Calculated properties

Task: estimate the anisotropic Eliashberg theory in PBEsol result for La2ThIn (P4/mmm).
Answer: superconducting transition temperature from anisotropic Eliashberg theory 8.4 K